## MgIn8Ga2 (Cmmm, No. 65)
r²SCAN results
volume: 24.8 Å³ per atom

## CoSnTeO6 (P-31c, No. 163), Mössbauer signal from 119Sn nuclei
r²SCAN results
isomer shift against CaSnO3 or SnO2 (Sn): 0.17 mm/s
quadrupole splitting (Sn): -0.66 mm/s
field gradient Vzz (Sn): 7.93 ×10²¹ V/m²
field gradient's asymmetry (Sn): 0.00